First-principles data

Compound, Case, Method, Remark, Mean static relative permittivity at constant strain, "κ along the surface normal of the film (static, fixed strain)", Average high-frequency dielectric constant ε_∞, "ε_a at fixed strain (static, long axis)", ε_22^S (static), "Static dielectric tensor component ε_33 at fixed strain, with 3 along the polar axis c"
polar orthorhombic (Pca21) Hf0.5Zr0.5O2, "(001) film at +1% biaxial strain, one quasi-random Hf16Zr16O64 cell", DFT (PBEsol), not checked against measurements, 25.4, 25.5, 5.33, 22.0, 28.6, 25.5